Simulation summary

chalcopyrite CuInSe2 in I-42d
functional: r2SCAN
distance between the nearest copper and selenium atoms: 2.42 Å
distance between the nearest indium and selenium atoms: 2.62 Å

o-hafnium oxide in Pca2_1, O-site vacancy next to a Mg-on-Hf substitution
functional: HSE06
remark: the host may rearrange around Mg_Hf–v_O(+2); the host may rearrange around Mg_Hf(+1)
pairing energy (Fermi level at the host's own trapped hole's level, positive means attraction): 1.13 eV

CrNbF6 in I4/mmm
functional: r2SCAN+U
ΔE_hull: 41 meV per atom
D_calc: 3.12 g cm⁻³

luzonite-type InGa3P4 in P-43m, neutral In vacancy, In-rich
functional: r2SCAN
formation energy without structural relaxation: 4.72 eV

lead zirconate in Amm2, O-site vacancy, site 4e at 0.5 0.23 0.15
functional: r2SCAN with HSE06 band edges
remark: further charges may be stable; By its imaginary polar vibration the perfect crystal would distort at 0 K, and these numbers are for the undistorted form
(+2/0) charge transition level above the VBM: 2.83 eV
(+2/0) charge transition level below the CBM: 0.86 eV
(0/−2) charge transition level above the VBM: 3.48 eV
(0/−2) charge transition level below the CBM: 0.21 eV

MgIn2F4 in C2/c, (010) surface plane, outermost layer 2 In, subsurface 2 F and MgF2
functional: r2SCAN
surface relaxation Δz of the outer In atoms (relative to the slab center, outward positive): -0.86 Å

AgCuIn2S4 in I-42m, (103) surface plane, outermost layer a half layer of Ag, subsurface S, from the bulk band edges
functional: r2SCAN
ionization potential: 5.32 eV

InTe5 in Cm, (001) surface plane, outermost layer Te, subsurface Te, Te and Te
functional: r2SCAN+rVV10
workfunction: 5.21 eV

KCu2NbSe4 in Ama2, Se self-interstitial
functional: HSE06
(0/−1) charge transition level above the VBM: 2.00 eV
(0/−1) charge transition level below the CBM: 0.21 eV

BaTeS3 in Pnma
functional: r2SCAN+rVV10
volume: 28.2 Å3/atom

BaSnS3 in Pnma, Sb-on-Sn substitution, in the growth that favours it most
functional: r2SCAN+rVV10 with HSE06 band edges
charge-state +1 formation energy (EF at the VB maximum): -0.56 eV

AsP5 in Cm, Si on P's site, site 2a at 0.6 0 0.7
functional: r2SCAN+rVV10 with HSE06 band edges
(0/−1) charge transition level above the VBM: 0.05 eV
(0/−1) charge transition level below the CBM: 0.72 eV